First-principles data

| Compound | Symmetry | Method | Remark | Result |
|---|---|---|---|---|
| BaLaCuTeSe2 | Cmcm | r²SCAN+SOC | The undoped crystal's own electrons and holes change the coefficient by 10 μV/K or more up to 10¹⁸ per cm³ at 900 K, and the second set's often at heavier doping and lower temperature too. Those values hang on the gap, and on giving electrons and holes the same relaxation time. r2SCAN usually makes a gap too narrow. HSE06 gives these bands a gap of 1.56 eV | intrinsic charge-carrier density (ni, 600 K) 6.2e+14 cm^-3; intrinsic charge-carrier density (ni, 900 K) 6.2e+16 cm^-3 |
| ZnInPS | R3m | r²SCAN+SOC | - | intrinsic charge-carrier density (ni, 600 K) 1.4e+14 cm^-3; intrinsic charge-carrier density (ni, 900 K) 1.4e+16 cm^-3 |
| high-temperature germanium diselenide | - | r²SCAN+SOC | - | intrinsic charge-carrier density (ni, 900 K) 3.5e+15 cm^-3 |
| Ag2ZnSnS4 | I-42m | HSE06+SOC | - | intrinsic charge-carrier density (ni, 900 K) 1.2e+16 cm^-3 |
| CaCuSb | P6_3/mmc | HSE06+SOC | - | intrinsic charge-carrier density (ni, 300 K) 1.1e+18 cm^-3; intrinsic charge-carrier density (ni, 600 K) 9.1e+18 cm^-3; intrinsic charge-carrier density (ni, 900 K) 2.5e+19 cm^-3 |
| orthorhombic antiperovskite Ca3SiO | Pnma | HSE06+SOC | - | intrinsic charge-carrier density (ni, 300 K) 3.1e+13 cm^-3; intrinsic charge-carrier density (ni, 600 K) 4.9e+16 cm^-3; intrinsic charge-carrier density (ni, 900 K) 8.1e+17 cm^-3 |
| Y3Cu3Sb4 | I-43d | r²SCAN+SOC | The undoped crystal's own electrons and holes change the coefficient by 10 μV/K or more up to 10¹⁹ per cm³ at 600 K and up to 10²⁰ at 900 K, and the second set's often at heavier doping and lower temperature too. Those values, of which some even have their sign reversed, hang on the gap, and on giving electrons and holes the same relaxation time. r2SCAN usually makes a gap too narrow. HSE06 gives these bands a gap of 0.51 eV | intrinsic charge-carrier density (ni, 300 K) 2.9e+16 cm^-3; intrinsic charge-carrier density (ni, 600 K) 2.4e+18 cm^-3; intrinsic charge-carrier density (ni, 900 K) 1.4e+19 cm^-3 |
| CdZn2Te3 | Cc | r²SCAN+SOC | - | intrinsic charge-carrier density (ni, 900 K) 4.3e+15 cm^-3 |
| PtSe2 | R-3m | r²SCAN+SOC | The undoped crystal's own electrons and holes change the coefficient by 10 μV/K or more up to 10¹⁹ per cm³ at 300 K, up to 10²⁰ at 600 K and up to 10²⁰ at 900 K, and the second set's often at heavier doping and lower temperature too. Those values, of which some even have their sign reversed, hang on the gap, and on giving electrons and holes the same relaxation time. r2SCAN usually makes a gap too narrow. HSE06 gives these bands a gap of 0.46 eV | intrinsic charge-carrier density (ni, 300 K) 1e+18 cm^-3; intrinsic charge-carrier density (ni, 600 K) 2.1e+19 cm^-3; intrinsic charge-carrier density (ni, 900 K) 7.5e+19 cm^-3 |
| Zn3N2 | Ia-3 | HSE06+SOC | - | intrinsic charge-carrier density (ni, 600 K) 3.3e+15 cm^-3; intrinsic charge-carrier density (ni, 900 K) 1.3e+17 cm^-3 |
| BaGe2P2 | P4_2mc | r²SCAN+SOC | The undoped crystal's own electrons and holes change the coefficient by 10 μV/K or more up to 10¹⁸ per cm³ at 900 K, and the second set's often at heavier doping and lower temperature too. Those values hang on the gap, and on giving electrons and holes the same relaxation time. r2SCAN usually makes a gap too narrow. HSE06 gives these bands a gap of 1.25 eV | intrinsic charge-carrier density (ni, 600 K) 7.8e+15 cm^-3; intrinsic charge-carrier density (ni, 900 K) 3e+17 cm^-3 |
| SrAg2Se2 | P-3m1 | HSE06+SOC | - | intrinsic charge-carrier density (ni, 900 K) 4.5e+15 cm^-3 |
| IrSbSe4 | C2/m | r²SCAN+SOC | The undoped crystal's own electrons and holes change the coefficient by 10 μV/K or more up to 10¹⁸ per cm³ at 600 K and up to 10¹⁹ at 900 K, and the second set's often at heavier doping and lower temperature too. Those values hang on the gap, and on giving electrons and holes the same relaxation time. r2SCAN usually makes a gap too narrow. HSE06 gives these bands a gap of 0.95 eV | intrinsic charge-carrier density (ni, 300 K) 1.8e+14 cm^-3; intrinsic charge-carrier density (ni, 600 K) 3.5e+17 cm^-3; intrinsic charge-carrier density (ni, 900 K) 6.5e+18 cm^-3 |
| TlAgS | Pnma | r²SCAN+SOC | The undoped crystal's own electrons and holes change the coefficient by 10 μV/K or more up to 10¹⁸ per cm³ at 600 K and up to 10¹⁹ at 900 K, and the second set's often at heavier doping and lower temperature too. Those values, of which some even have their sign reversed, hang on the gap, and on giving electrons and holes the same relaxation time. r2SCAN usually makes a gap too narrow. HSE06 gives these bands a gap of 0.98 eV | intrinsic charge-carrier density (ni, 300 K) 3.8e+14 cm^-3; intrinsic charge-carrier density (ni, 600 K) 2.3e+17 cm^-3; intrinsic charge-carrier density (ni, 900 K) 2.6e+18 cm^-3 |
| Ag2MgSiSe4 | I-42m | r²SCAN+SOC | - | intrinsic charge-carrier density (ni, 900 K) 2.4e+16 cm^-3 |
| Yb4Mg3H14 | P-62m | r²SCAN+SOC | The undoped crystal's own electrons and holes change the coefficient by 10 μV/K or more up to 10¹⁹ per cm³ at 300 K, up to 10²¹ at 600 K and up to 10²¹ at 900 K, and the second set's often at heavier doping and lower temperature too. Those values, of which some even have their sign reversed, hang on the gap, and on giving electrons and holes the same relaxation time. r2SCAN usually makes a gap too narrow. HSE06 gives these bands a gap of 1.83 eV; The holes are so heavy that they may hop rather than move in bands, which the calculation assumes | intrinsic charge-carrier density (ni, 300 K) 5.6e+17 cm^-3; intrinsic charge-carrier density (ni, 600 K) 7e+19 cm^-3; intrinsic charge-carrier density (ni, 900 K) 4.2e+20 cm^-3 |
| ordered Cd0.5Zn0.5Se | P-4m2 | r²SCAN+SOC | - | intrinsic charge-carrier density (ni, 900 K) 9.6e+15 cm^-3 |
| TaN (tantalum nitride) | I4_1md | r²SCAN+SOC | The undoped crystal's own electrons and holes change the coefficient by 10 μV/K or more up to 10¹⁸ per cm³ at 600 K and up to 10¹⁹ at 900 K, and the second set's often at heavier doping and lower temperature too. Those values hang on the gap, and on giving electrons and holes the same relaxation time. r2SCAN usually makes a gap too narrow. HSE06 gives these bands a gap of 0.75 eV | intrinsic charge-carrier density (ni, 300 K) 4.4e+14 cm^-3; intrinsic charge-carrier density (ni, 600 K) 2.3e+17 cm^-3; intrinsic charge-carrier density (ni, 900 K) 2.8e+18 cm^-3 |
| sulvanite-type Cu3VTe4 | P-43m | r²SCAN+SOC | The undoped crystal's own electrons and holes change the coefficient by 10 μV/K or more up to 10¹⁸ per cm³ at 600 K and up to 10¹⁹ at 900 K, and the second set's often at heavier doping and lower temperature too. Those values hang on the gap, and on giving electrons and holes the same relaxation time. r2SCAN usually makes a gap too narrow. HSE06 gives these bands a gap of 1.00 eV | intrinsic charge-carrier density (ni, 600 K) 4.7e+17 cm^-3; intrinsic charge-carrier density (ni, 900 K) 8e+18 cm^-3 |
| AgTaTeO6 | P-31c | r²SCAN+SOC | The undoped crystal's own electrons and holes change the coefficient by 10 μV/K or more up to 10¹⁹ per cm³ at 900 K, and the second set's often at heavier doping and lower temperature too. Those values, of which some even have their sign reversed, hang on the gap, and on giving electrons and holes the same relaxation time. r2SCAN usually makes a gap too narrow. HSE06 gives these bands a gap of 2.26 eV | intrinsic charge-carrier density (ni, 600 K) 1.1e+16 cm^-3; intrinsic charge-carrier density (ni, 900 K) 6.7e+17 cm^-3 |
| Sr3In4Pb | Cmcm | HSE06+SOC | - | intrinsic charge-carrier density (ni, 300 K) 3.2e+20 cm^-3; intrinsic charge-carrier density (ni, 600 K) 3.7e+20 cm^-3; intrinsic charge-carrier density (ni, 900 K) 4.6e+20 cm^-3 |